Computed values

## Ba<sub>2</sub>NiCu<sub>3</sub>Si<sub>2</sub> [P3m1]
r²SCAN results
DOS near E<sub>F</sub> (about ±0.2 eV): 0.395 states/eV per atom
polycrystalline shear modulus in the Voigt-Reuss-Hill approximation: 27.75 GPa
aggregate Young's modulus Y (VRH): 73.30 GPa
stiffness matrix element C11: 152.1 GPa
stiffness matrix element C12: 58.22 GPa
stiffness matrix element C13: 25.14 GPa

## Y2Sc2O [P4/mmm], at 8 GPa
rev-vdW-DF2 results
DOS near E<sub>F</sub> (about ±0.2 eV): 0.991 states/eV per atom

## Fe<sub>5</sub>Ga<sub>2</sub>Si [I4/mmm]
PBEsol results
DOS near E<sub>F</sub> (about ±0.2 eV): 0.720 states/eV per atom
electron spin polarization in an energy window around E<sub>F</sub>: 51.53 %
maximum local spin moment: 2.126 Bohr magnetons
magnetocrystalline anisotropy K per atom (K > 0 for an easy axis): 0.034 meV atom⁻¹
magnetocrystalline anisotropy constant K (K > 0 for an easy axis): 0.497 MJ/m³
orbital contribution to the magnetic moment of the most magnetic element: 0.003 Bohr magnetons

## La<sub>2</sub>Pt<sub>5</sub>Si<sub>2</sub> [P4/mmm]
WC results
remark: doubtful
DOS near E<sub>F</sub> (about ±0.2 eV): 0.437 states/eV per atom

## 3R-TaSe2 [R3m], at 4 GPa
HISS results
DOS near E<sub>F</sub> (about ±0.2 eV): 0.596 states/eV per atom
average v<sub>F</sub>: 3.573 10⁵ m/s

## hexagonal zirconium monoxide, +1% biaxial strain in the (0001) plane
PBEsol results
DOS near E<sub>F</sub> (about ±0.2 eV): 0.065 states/eV per atom
strain energy: 2.592 meV atom⁻¹
mean in-plane normal stress in the tension-positive convention: 3.283 GPa

## PtAl2 [I4/mmm]
mTASK results
DOS near E<sub>F</sub> (about ±0.2 eV): 0.202 states/eV per atom
average v<sub>F</sub>: 10.56 10⁵ m/s

## Pt<sub>3</sub>Al<sub>5</sub> [C2/m]
WC results
DOS near E<sub>F</sub> (about ±0.2 eV): 0.282 states/eV per atom

## AgAu<sub>2</sub>InSb<sub>2</sub> [P-4m2]
PBEsol results
DOS near E<sub>F</sub> (about ±0.2 eV): 0.336 states/eV per atom

## SbBSe [R-3m], +4.5% biaxial strain in the (0001) plane, other dimensions held
LDA results
DOS near E<sub>F</sub> (about ±0.2 eV): 0.153 states/eV per atom

## YHgPb [P63mc]
r²SCAN results
DOS near E<sub>F</sub> (about ±0.2 eV): 0.362 states/eV per atom

## NiCo<sub>2</sub>Ge<sub>2</sub> [P4/mbm], at 5 GPa
LAK results
DOS near E<sub>F</sub> (about ±0.2 eV): 0.654 states/eV per atom